Simulation summary

Crystal & Case & Method & Remark & Highest occupied level of the slab's upper half (relative to vacuum) [eV] & Lowest unoccupied level of the slab's upper half (relative to vacuum) [eV] \\
\hline
tetragonal SrTiO$_{3}$(001) with a TiO$_{2}$ top layer, originally bare, after O-to-Br substitution of 5.0 O per nm² at 2 Br per replaced O & cell area 1.21 nm² & HSE06//r2SCAN+rVV10 & a rebuilt layer, which a real surface needn't reach & -7.15 & -4.48 \\
clean p(2×2)-reconstructed Si(100) surface with asymmetric (buckled) dimers after uptake of 13.5 I atoms/nm² & cell area 1.18 nm² & r2SCAN+rVV10 & a rebuilt layer, which a real surface needn't reach; this method missed its lab check on level shifts & -5.50 & -4.70 \\
H-covered GaN(10$\bar{1}$0) at a coverage of 2.0 H atoms/nm², starting from the clean surface & cell area 0.99 nm² & r2SCAN+rVV10 & - & -5.85 & -3.80 \\
(0001) surface of hexagonal La$_{2}$O$_{3}$, initially bare, after adsorbing 7.5 HCl per square nanometre & cell area 1.20 nm² & r2SCAN+rVV10 & a rebuilt layer, which a real surface needn't reach & -6.78 & -2.18 \\